Within GAM, PuSi (F-43m) (remark: not the ground state) is found to have a DOS near EF (about ±0.2 eV) of 6.019 states/eV per atom, an average electron speed at the Fermi level of 0.668 10⁵ m/s, an electron spin polarization in an energy window around EF of 66.91 %, a largest atomic spin magnetic moment of 5.416 Bohr magnetons and an energy per atom referenced to the Pnma structure of 1398 meV per atom.
Within r2SCAN, Pt2AuAl (P4/mmm) (remark: doubtful) is found to have an average electron speed at the Fermi level of 10.58 10⁵ m/s.
Within r2SCAN, Ir5Ni3 (Cmmm) is found to have a D_calc of 18.12 g cm⁻³, an average nearest-neighbor distance of 2.609 angstrom, a lattice constant a of 7.319 angstrom, a length of lattice vector b of 7.568 angstrom, a c-axis length of 3.763 angstrom and an avg. NN distance at the Ir site (12 neighbors) of 2.643 angstrom.
Within r2SCAN+D3(BJ), Ga2STe2 (C2/m) is found to have a CBM effective mass of 0.30 mₑ.
LaB4C4 (P-6m2) (+2.4% isotropic strain within the (0001) plane) was studied in r2SCAN, where its calculated VBM–CBM gap equals 0.00 eV.
Within PET-OMAD-S (machine-learned potential), Nb4CoPt3Al4 (Pm) is found to have a mean atomic volume of 15.3 Å^3/atom.
Na2AgAuTe2 (P-6m2) was studied in LDA, where its DOS near EF (about ±0.2 eV) equals 0.028 states/eV per atom.
Within PET-MAD-S 1.6+D3(BJ) (machine-learned potential), GeH3BrClF (Pnma) is found to have a mean atomic volume of 20.3 Å^3/atom.